First-principles data

DFT-r2SCAN predicts that a neutral Sc antisite on the Zr site (Sc_Zr) (next to 5 Mg, 1 Sc and 6 Zr) in monoclinic Mg3ScZr2 (No. 12) (periodic cell with 36 atoms) has an electronic DOS in a window of about ±0.4 eV centered on the Fermi energy of 0.883 states/eV per atom.
r2SCAN+D3(BJ) gives a neutral Sn antisite on the Cd site (Sn_Cd) in rhombohedral cadmium metastannate (vs. pure elements, 40 atoms/cell) an E_f of 1.04 eV.
AM05 predicts that Si at the B position (Si_B) in rhombohedral Ba2MgB2O6 (No. 166) (Si doping level: 25%) has a computed largest spacing between adjacent energy levels near the Fermi level of 2.077 eV and a computed ε(lowest unoccupied) − ε(highest occupied) of 0.425 eV.
DFT-PBEsol gives the (010) surface of orthorhombic Ru2PtAl3 (No. 65) (12.6 Å slab) an electronic DOS in a window of about ±0.2 eV centered on the Fermi energy of 0.444 states/eV per atom.